Simulation summary

1. O4PTa (Cmmm, orthorhombic), on the lattice of AsTaO4: optB88-vdW theoretical minimum direct band gap 1.114 eV
2. cubic BaO3Ti (Pm-3m, cubic), +3% uniaxial strain along [001]: rigid-ion Morse (force field) E_strained − E_unstrained 4.348 meV/atom, uniaxial stress σ (positive in tension) 3.536 GPa
3. cubic NaTaO3 (Pm-3m), +2% biaxial strain in the (001) plane: SevenNet-0 (machine-learned potential) lowest zone-centre optic mode frequency (negative when imaginary) -161.9 cm⁻¹
4. WNbO4 (Cmmm), on the lattice of WVO4: LAK average DOS within approximately ±0.2 eV of the Fermi level 0.469 states/eV per atom
5. Cl9CsW3 (P-3, trigonal), +1.6% biaxial strain in the (0001) plane: DFT-PBEsol E_strained − E_unstrained 0.394 meV/atom, average in-plane stress (tensile positive) 0.249 GPa
6. CrO6RbV (Imma, orthorhombic): DFT-r2SCAN (remark: doubtful) direction-averaged hole mass mh (harmonic mean) 0.897 m_0
7. Hf2SiGe (Pmmm): DFT-PBE average DOS within approximately ±0.2 eV of the Fermi level 0.448 states/eV per atom
8. Br6GeK2 (P4/mnc, tetragonal): DFT-r2SCAN CBM effective mass 0.48 m_0